DFT results

According to hybrid DFT (HSE06), a scandium–vacancy defect pair (Sc_Si–v_C) in 4H-carborundum [P63mc] (4H polytype, charge -2, spin 1/2, on the hexagonal site of C and the quasi-cubic site of Si, about Cs symmetry, nucleus: Si with 4 C at 1.87 to 1.89 Å, 5.83 Å from the atom with the most spin, mean of 2 alike) (remark: rough, as it's sensitive to the k-mesh; the isotropic part lacks core polarization) has an isotropic ²⁹Si hyperfine coupling a of -9.55 MHz and an axial ²⁹Si hyperfine coupling b (A∥ = a + 2b) of -0.37 MHz.